First-principles data

compound, symmetry, system, functional, vacuum work function [eV]
Ag5Sn, #65, "(010) surface, 12.1 Å slab", r2SCAN, 4.15
MgY8S4, #87, "(101) surface, 7.3 Å slab", LDA, 2.61
ZrNb2VN4, #44, "(100) surface, 7.4 Å slab", optPBE-vdW, 3.99
Hf2ZrTaSi2, #42, "(110) surface, 6.7 Å slab", HSE06, 3.43
Sc3Ru2Co, P4/mmm, "(101) surface, 11.9 Å film", r2SCAN, 3.48
Fe8N, -, "thin (101)-oriented layer, thickness of about 8 Å, with substitution of the outermost Fe by Al", r2SCAN, 4.59
TaWCr2, Fm-3m, "(110) surface, 4.3 Å film", MGGAC, 4.63
RuAl2, Fddd, "(010) surface, 8.0 Å film", r2SCAN+rVV10, 4.89
PtCu2, P-3m1, "(11-20) surface, 8.0 Å film", HSE12s, 4.56
Ag4Sn, #87, "(101) surface, 7.1 Å slab", r2SCAN+D3(BJ)+SOC, 4.36
Co2Ni3, R-3m, "(10-11) surface, 8.4 Å film", r2SCAN+rVV10, 4.66
Mg4Pt2GaGe, -, "thin (11-20)-oriented layer, ≈11-Å-thick layer, indices in the ordered crystal's lattice basis", HISS, 4.31